Computed values

| Crystal | Symmetry | Case | Functional | Result |
|---|---|---|---|---|
| RuAsTe | P21/c | - | r2SCAN+rVV10 | net moment 0.00 μB per atom |
| Ir4Cd2B3 | P-3m1 | (0001) surface | r2SCAN+rVV10 | work function 3.93 eV |